displacement of one H2O from [Pt(H2O)4]²⁺(aq) by C2H2N3⁻(aq) to form [Pt(C2H3N3)(OH)(H2O)2]⁺(aq), ligand, in any protonation state: 1,2,4-triazole; ωB97M-V/C-PCM//B3LYP-D4 with no outer waters (remark: the same calculation in ωB97M-V/SMD missed its lab check); log10 of the binding constant at 25 °C: 34.4
aqueous equilibrium [CdCl3(H2O)3]⁻ + Cl⁻ ⇌ [CdCl4]²⁻ + 3 H2O; ωB97M-V/C-PCM//B3LYP-D4 with no outer waters (remark: the same calculation in ωB97M-V/SMD missed its lab check); log10 of the binding constant at 25 °C: 6.5